crystal & case & method & remark & result \\
\hline
Si(110) surface with each topmost Si atom bonded to one H atom & etch step (*Si)(*SiH)SiCl2 + HCl(g) → (*SiH)SiCl3 + *SiH (HCl breaking the Si-Si back bond; once the site has reacted with 1 HCl), supercell cross-section 1.25 nm² & HSE06-D3(BJ)//r2SCAN+rVV10 with a ωB97M-V cluster correction & not checked against measurements & initial-state adsorption energy E_ad (negative for binding) -0.22 eV; product energy minus the sum of the isolated reactant energies -2.01 eV \\
α-cristobalite SiO2(101) with 4.9 single silanols per nm² & reaction O-AlCl2* + NH3 → O-AlCl(NH2)* + HCl (co-reactant's ligand exchange; following O-H* + AlCl3 → O-AlCl2* + HCl; the grafted Al is bonded to one O and one OH of the surface), 1.63 nm² cell & r2SCAN+rVV10 & not checked against measurements & pre-reaction adsorption energy, negative when bound -0.96 eV; E_rxn (separated products vs. separated reactants) 0.74 eV \\